Calculated properties

Crystal, Symmetry, Theory, Remark, Result
BeZn4Se3Te2, #44, DFT-r2SCAN, -, directionally averaged hole effective mass (harmonic mean) 0.306 m_0
Ca4GeTe4S, #79, DFT-r2SCAN, -, directionally averaged hole effective mass (harmonic mean) 0.678 m_0; median energy of optical excitations 4.539 eV; enthalpy of mixing ΔH_mix from the I4 end members Ca4GeS5 and Ca4GeTe5 24.34 meV atom⁻¹
ZnGePAs, Cc, DFT (LDA), -, directionally averaged hole effective mass (harmonic mean) 0.103 m_0
Mg2SbAsSe6, #146, rev-vdW-DF2, doubtful, directionally averaged hole effective mass (harmonic mean) 0.438 m_0
Li2MgTiO4, I-4m2, DFT-r2SCAN, doubtful, directionally averaged hole effective mass (harmonic mean) 1.479 m_0
RbPtO6I, #149, vdW-DF2, doubtful, directionally averaged hole effective mass (harmonic mean) 5.958 m_0
Al2Te2BrI, #1, r2SCAN+D3(BJ), -, directionally averaged hole effective mass (harmonic mean) 0.676 m_0
In2Al5GaSe4S4, #8, r2SCAN+D3(BJ), -, directionally averaged hole effective mass (harmonic mean) 0.471 m_0
MgCdZnS3, Imm2, TASK, -, directionally averaged hole effective mass (harmonic mean) 0.648 m_0
Ge6SnSe8, #148, DFT-r2SCAN, -, directionally averaged hole effective mass (harmonic mean) 0.965 m_0
Cd2SiGePAs3, #1, DFT-HSE06, -, directionally averaged hole effective mass (harmonic mean) 0.172 m_0; enthalpy of mixing ΔH_mix from the C2 end members Cd2Si2PAs3 and Cd2Ge2PAs3 0.109 meV atom⁻¹
LiAgSc2Se4, #82, DFT-PBEsol, -, directionally averaged hole effective mass (harmonic mean) 1.774 m_0; arithmetic mean of the Voigt and Reuss shear moduli 7.42 GPa; polycrystalline Young's modulus (Hill) 20.99 GPa; elastic modulus C11 46.39 GPa; elastic modulus C12 36.38 GPa; elastic modulus C13 38.82 GPa